DFT results

Task: estimate the PBEsol result for Ca2Mg2OF6 (space group Pmmn, orthorhombic) ((001) in-plane biaxial strain of +2%).
Answer: longest distance from O to its first shell of neighbours 2.264 Å and strain normal to the (001) plane -1.338 %

Q: What does LDA give for AlGaO3 (space group R32)?
A: The formation energy is -2.8 eV/atom.

Q: What does SevenNet-l3i5+D3(BJ) (machine-learned potential) give for AuAsP2Se7 (space group C2)?
A: The formation energy is 0.0 eV/atom.

Task: estimate the LDA result for Ti2N2FBr (space group Pmm2) (remark: without LO-TO splitting).
Answer: highest zone-center phonon frequency 668 cm-1